## BOC(CF3)(CHC(CF3)(O)) adsorbed on Ru(0001)
rev-vdW-DF2 results
remark: this method missed its lab check
formation energy (against BH3(g), H2O(g), CH4(g), HF(g) and H2(g)): 5.97 eV